DFT results

LAK on r2SCAN geometries gives a Ga atom (neighbours O at 1.83, 1.84 and 1.92 Å; H at 1.62 Å; nearest metal In at 3.08 Å; 1.62 Å from the defect) at an O vacancy holding two H (charge +2; as one H on metal and a hydroxyl; the missing O was bonded to 2 In and 1 Ga; nearest metals Ga at 1.8 Å, In at 2.1 Å, In at 3.0 Å, Ga at 3.7 Å and Ga at 3.7 Å) in amorphous InGaZnO4 (remark: such values missed their lab check; a learned potential made the glass; the sign means little, as η is near 1) a gallium-71 quadrupolar coupling C_Q of -16.2 MHz and a quadrupolar asymmetry parameter ηQ of 0.98.